Task: estimate the r2SCAN+rVV10 result for TlCu2HfBr8 (P-1).
Answer: V/N 29.7 Å³ per atom

Task: estimate the r²SCAN result for Ni8InSn2 (Immm).
Answer: density of states at the Fermi level 0.72 per eV per atom

Task: estimate the r²SCAN result for La2OsAgC (P4/mmm).
Answer: average Bader volume per La atom 22.3 Å3, average Bader volume per Os atom 26.6 Å3, average Bader volume per Ag atom 28.8 Å3 and average Bader volume per C atom 12.3 Å3

Q: What does r²SCAN give for Rh7SnBi2Te2 (C2/m)?
A: The number of electrons in occupied 5p states per Te atom is 4.0 and the occupied Te 5p band center relative to the Fermi level is -4.20 eV.

Task: estimate the r2SCAN + SOC result for TlCaSeBr (R3m).
Answer: valence-band spin splitting 8 meV, VB spin-splitting coefficient α 0.16 eV Å and conduction-band spin splitting 590 meV

Q: What does r2SCAN+U shifted to the HSE06 gap give for KNi3(PO4)(P2O7) (P21/c)?
A: The lowest photon energy with direct absorption coefficient α_dir ≥ 1 μm⁻¹ is 5.46 eV, the calculated absorption onset energy minus bandgap is 0.05 eV, the lowest photon energy with direct absorption coefficient α_dir ≥ 10 μm⁻¹ is 5.82 eV, the direct absorption coefficient at 589 nm is 0.00 per μm and the ideal solar conversion efficiency of a 0.5 micron thick PV cell without phonon-assisted absorption is 0.0 %.

Q: What does r2SCAN+rVV10 give for Ba2PtBi2 (C2/m)?
A: The calculated band gap with SOC is 0.00 eV.

Task: estimate the r²SCAN result for BaLaZn2Si2 (P-3m1).
Answer: magnitude of C_Q(La) 10.3 MHz, highest nuclear quadrupole resonance frequency of lanthanum 2.21 MHz, principal EFG component V_zz at the Zn site 7.19 ×10²¹ V/m², EFG asymmetry parameter η at the Zn site 0.00, magnitude of C_Q(Zn) 21.2 MHz and highest nuclear quadrupole resonance frequency of zinc 6.36 MHz